- Pd5Cu2In2 (space group Cmcm), (110) surface: r2SCAN surface energy 1.49 J/m2
- B2O3 (space group Pbca), temperature: 300, bands: hse06, carriers: electrons, doping: 19: derived from HSE06 and from r2SCAN's bands fitted to HSE06's (with spin-orbit coupling) theoretical band gap with spin-orbit coupling 10.45 eV [expt.: B2O3 (amorphous): optical gap = 7.2 eV (UV absorption edge)]
- GeS2 (space group C2/c, #15): r2SCAN+rVV10 static dielectric constant 6.3
- Gd2Ta2O5N2 (space group I4122): r2SCAN largest atomic moment 6.84 μB, magnetisation 0.00 T, lead of parallel spins over the best other order -3 meV per magnetic atom
- Li4La3Pt4 (space group Immm): r2SCAN, from the optical spectrum plasma energy of the free electrons 3.51 eV
- LiSrAsO4 (space group P63): r2SCAN, for one domain at 0 K size of the longitudinal piezoelectric coefficient d along c 1.5 pC/N
- Ra3Sn (space group Pnma, #62): r2SCAN magnetic moment 0.00 μB/atom
- defect chalcopyrite ZnIn2Te4: r2SCAN+rVV10 theoretical band gap 1.37 eV [expt.: band gap = 1.4 eV (indirect, photoconductivity)]
- SrLaTa2O3N3 (space group Pmc21, #26): HSE06 volume 13.1 Å³/atom
- Ba3Y2Cu2PtO10 (space group C2/m, #12): r2SCAN+U bulk modulus 117 GPa
- Li6LaAs3 (space group R-3m, #166), temperature: 900, bands: hse06, carriers: electrons, doping: 19: derived from AMSET without the carriers' screening of phonons (r2SCAN's bands fitted to HSE06's, with spin-orbit coupling), and from the phonons' Boltzmann equation (r2SCAN) peak figure of merit with electrons at 900 K for the lattice scaled from 300 K 1.01
- Pb2Ge3Te5 (space group R3m, #160), (10-17)-oriented surface: r2SCAN+rVV10 surface energy 0.39 J/m2
- Sr5As4 (space group Cmce, #64), (010)-oriented surface: r2SCAN+rVV10 surface energy 0.79 J/m2
- Mg3Bi2 (space group I-42d), temperature: 600, bands: hse06, carriers: holes, doping: 19: r2SCAN's bands fitted to HSE06's (with spin-orbit coupling) band gap of the bands used, in HSE06 with spin-orbit coupling 0.36 eV
- CuPtO2 (space group Pmna, #53), temperature: 300: Boltzmann equation in the hybrid HSE06 (remark: without scattering by spins) mean lattice thermal conductivity in HSE06 at 300 K 66.4 W/(m K), lattice thermal conductivity in its worst direction at 300 K by the Boltzmann equation in HSE06 56.39 W/(m K), ratio of the best direction's lattice thermal conductivity to the worst's at 300 K by the Boltzmann equation in HSE06 1.27
- Na3CaFe2(PO4)3 (space group R-3c, #167): r2SCAN+U lead of parallel spins over the best other order -4 meV per magnetic atom